HSE06-D3(BJ)//r2SCAN+rVV10 gives the reaction O-AlMe2* + NH2 → O-AlMe(CH2)* + NH3 (hydrogen abstraction by a radical; following O-H* + AlMe3 → O-AlMe2* + CH4; the grafted Al is bonded to one O and one OH of the surface) on α-cristobalite SiO<sub>2</sub>(101) slab with 4.9 single Si–OH groups per square nanometer of surface (A<sub>cell</sub> = 1.63 nm²) a calculated E<sub>gap</sub> (thin slab, incl. surface states, before reaction) of 5.93 eV, a highest occupied orbital energy E<sub>HOMO</sub> of the unreacted slab (vacuum level at zero) of -7.30 eV, an energy of the slab's lowest unoccupied state relative to the vacuum level before reaction of -1.37 eV, a calculated E<sub>gap</sub> (thin slab, incl. surface states, TS) of 3.09 eV, a calculated post-reaction bandgap of the thin slab with surface states included and any volatile product desorbed of 3.76 eV and a highest occupied level of the slab relative to the vacuum level after the reaction and removal of any gaseous product of -6.67 eV. HSE06-D3(BJ)//r2SCAN+rVV10 predicts that the etch step (*Si)2(*SiH)SiH + HCl(g) → (*Si)2SiHCl + *SiH2 (HCl breaking the Si-Si dimer bond; doped with P; P in place of a subsurface Si, two bonds from the site) on Si(100)-(2×1):H with one H per dimer atom (A<sub>cell</sub> = 1.18 nm²) (remark: a state is metallic, and so sensitive to the k-mesh; for very heavy doping, and the dopant's effect is uncertain by about 0.1 eV; its electronic state is in doubt; its k-points omit Γ, so the gap may be too wide) has a calculated bandgap of the thin slab with surface states in the adsorbed-product configuration of 0.04 eV. r2SCAN+rVV10 predicts that the etch step (*N)3Si(NH2) + HF(g) → (*N)2SiF(NH2) + *NH (HF breaking the Si-N back bond, with a neighbouring group of the surface as the proton's relay) on NH<sub>2</sub>/NH-terminated a-Si<sub>3</sub>N<sub>4</sub> (4.3 NH<sub>2</sub> nm⁻², 4.3 NH nm⁻²) (surface Si with pre-reaction bonds to N of 1.73, 1.73, 1.79 and 1.79 Å, of which the 1.79 Å one breaks, lateral cell area 1.16 nm²) (remark: one patch of a glass that a learned potential made; one site of one small amorphous model; the surface is metastable, as it has a lower form) has a calculated electronic gap of the starting thin slab model, counting surface states of 3.74 eV. HSE06-D3(BJ)//r2SCAN+rVV10 predicts that the etch step (*Ge)(*GeH)(*Si)Si(OH) + HF(g) + H2O(g) → (*GeH)(*Si)SiF(OH) + *GeH + H2O(g) (HF breaking the Si-Ge back bond, with H2O as the proton's relay) on Si0.5Ge0.5(100), with OH on each dimer's Si and H on its Ge, on alternate sides of the row (at the Si that starts bonded to O at 1.66, Si at 2.36, Ge at 2.39 and Ge at 2.47 Å, whose 2.39 Å bond breaks, 1.22 nm² cell) (remark: its k-points omit Γ, so the gap may be too wide; one random arrangement of the alloy) has a calculated electronic gap of the starting thin slab model, counting surface states of 1.89 eV, a slab valence band maximum (VBM) including surface states, relative to vacuum, before reaction of -5.00 eV, a slab LUMO energy vs. vacuum before the reaction step of -3.11 eV, a calculated electronic gap of the thin slab model at the TS geometry, counting surface states of 1.91 eV, a calculated E<sub>g</sub> (thin slab with surface states, after the step, any gaseous product desorbed) of 2.04 eV and a highest occupied energy level of the slab relative to vacuum after the reaction step and removal of any gaseous product of -5.12 eV. HSE06-D3(BJ)//r2SCAN+rVV10 gives the reaction AsH3(g) → AsH2* + H* (dissociative adsorption; AsH2 goes to the In atom and H to the P atom) at two bonded surface atoms (bare In and bare P) on clean InP(110) slab (A<sub>cell</sub> = 1.47 nm²) (remark: its k-points omit Γ, so the gap may be too wide) a calculated E<sub>gap</sub> (thin slab, incl. surface states, before reaction) of 2.37 eV, a highest occupied orbital energy E<sub>HOMO</sub> of the unreacted slab (vacuum level at zero) of -5.83 eV, an energy of the slab's lowest unoccupied state relative to the vacuum level before reaction of -3.46 eV, a calculated E<sub>gap</sub> (thin slab, incl. surface states, TS) of 2.43 eV and a calculated post-reaction bandgap of the thin slab with surface states included and the products still adsorbed of 2.42 eV. HSE06-D3(BJ)//r2SCAN+rVV10 predicts that the reaction N-AlMe2* + NH2 → N-AlMe(CH2)* + NH3 (hydrogen abstraction by a radical; following N-H* + AlMe3 → N-AlMe2* + CH4; the grafted Al is bonded to one N and one NH2 of the surface) on AlN(10-10), with one NH2 on each top Al and one H on each top N (0.93 nm² cell) has a calculated E<sub>gap</sub> (thin slab, incl. surface states, before reaction) of 4.93 eV, a highest occupied orbital energy E<sub>HOMO</sub> of the unreacted slab (vacuum level at zero) of -6.18 eV, an energy of the slab's lowest unoccupied state relative to the vacuum level before reaction of -1.25 eV, a calculated E<sub>gap</sub> (thin slab, incl. surface states, TS) of 3.06 eV, a calculated post-reaction bandgap of the thin slab with surface states included and any volatile product desorbed of 3.61 eV and a highest occupied level of the slab relative to the vacuum level after the reaction and removal of any gaseous product of -5.82 eV. HSE06-D3(BJ)//r2SCAN+rVV10 gives the etch step HBr(g) → Br (on 2 Zr) + H (on 1 O) (HBr splitting its H-Br bond, starting over Zr and O) on bare (001)-oriented monoclinic ZrO<sub>2</sub> surface (A<sub>cell</sub> = 1.07 nm²) (remark: the surface is metastable, as it has a lower form) a calculated electronic gap of the starting thin slab model, counting surface states of 5.05 eV, a slab valence band maximum (VBM) including surface states, relative to vacuum, before reaction of -8.05 eV, a slab LUMO energy vs. vacuum before the reaction step of -3.00 eV and a calculated bandgap of the thin slab with surface states in the adsorbed-product configuration of 4.65 eV. HSE06-D3(BJ)//r2SCAN+rVV10 gives the etch step *TiBr + HBr(g) → *TiBr-Br + H (on 1 O) (HBr splitting its H-Br bond; once the site has reacted with 1 HBr) on clean (101) surface of TiO<sub>2</sub> (anatase, I4_1/amd) (A<sub>cell</sub> = 1.16 nm²) a calculated electronic gap of the starting thin slab model, counting surface states of 2.89 eV, a slab valence band maximum (VBM) including surface states, relative to vacuum, before reaction of -7.79 eV and a slab LUMO energy vs. vacuum before the reaction step of -4.91 eV.